Computed values

monoclinic lithium nickel platinum oxide Li$_2$NiPtO$_4$ in P2/m was studied in HSE06, where its computed E$_g$ equals 2.86 eV. Within r²SCAN, Os2SiB2 in P63/mmc is found to have a computed E$_g$ of 0.00 eV. Within r2SCAN+U, LiIrF4 in P21212 is found to have a computed E$_g$ of 1.92 eV. Within HSE06, trigonal Li$_7$SbS$_2$ in P3m1 is found to have a computed E$_g$ of 1.24 eV. Within r²SCAN, MnHF in Pmn21 is found to have a computed E$_g$ of 1.60 eV. tetragonal rubidium iron molybdenum fluoride RbFeMoF$_6$ in I-4m2 was studied in r2SCAN+U, where its computed E$_g$ equals 3.42 eV. monoclinic LiAlS$_2$O$_8$ in C2/m was studied in HSE06, where its computed E$_g$ equals 7.93 eV. Within HSE06, fergusonite LuNbO4 in C2/c is found to have a computed E$_g$ of 5.23 eV. YMoO4 in I41/a was studied in r2SCANh, where its computed E$_g$ equals 1.31 eV. Within PBE, orthorhombic barium dysprosium cobalt oxide BaDy$_2$CoO$_5$ in Immm (remark: 4f levels left out) is found to have a computed E$_g$ of 0.00 eV. YHBr2 in P63/mmc was studied in HSE06+D3, where its computed E$_g$ equals 4.55 eV. BaMg2Si2O7 in C2/c was studied in DD-r2SCANH with spin-orbit coupling, where its computed E$_g$ equals 8.52 eV. trigonal Ni$_2$P$_2$O$_7$ in P-31m was studied in r2SCAN+rVV10, where its computed E$_g$ equals 2.90 eV. triclinic lithium bismuth copper oxide Li$_3$BiCuO$_5$ in P-1 was studied in r²SCAN, where its computed E$_g$ equals 0.86 eV. CuAlTe2 in I-42d was studied in DD-r2SCANH with spin-orbit coupling, where its computed E$_g$ equals 2.21 eV. Experiment gives CuAlTe2 (I-42d) a band gap of 2.06 eV. Within r²SCAN, LiHfSe2 in P-3m1 is found to have a computed E$_g$ of 0.00 eV.